compound & symmetry & method & result & experiment \\
\hline
half-Heusler LiAlSn & F-43m & DFT (PBE) & ρ$_{calc}$ 3.77 g/cm3; formation energy with respect to competing phases 44 meV/atom; energy of cohesion 2.92 eV/atom & - \\
monoclinic BiMnF$_{8}$ & C2/m & r2SCAN+U & largest atomic magnetic moment 3.15 μ_B; magnetization 0.00 T; energy of the lowest non-ferromagnetic order relative to the ferromagnetic state -8.1 meV per magnetic atom & - \\
cubic V$_{14}$GaBi & F23 & DFT (PBEsol) & net spin moment 0.00 μB/atom & - \\
cubic HfPtSi & F$\bar{4}$3m & DFT (PBE) & formation energy per atom -0.99 eV/atom & - \\
K2HfCl6 & P-31m & HSEsol & calculated E$_{g}$ 5.65 eV & - \\
monoclinic HgBO$_{2}$ & C2/c & hybrid DFT (HSE06) & calculated E$_{g}$ 3.52 eV & - \\
trigonal Pt$_{6}$BeHg$_{2}$ & P$\bar{3}$m1 & DFT (r2SCAN) & ρ$_{calc}$ 18.15 g/cm3; formation energy with respect to competing phases 154 meV/atom; energy of cohesion 4.40 eV/atom; total DOS at the Fermi energy 0.78 per eV per atom & - \\
BeCO3 & Ama2 & DFT (r2SCAN) & formation energy per atom -2.05 eV/atom & BeCO3 (phase not stated): formation enthalpy = -1025.1 kJ/mol (298.15 K) \\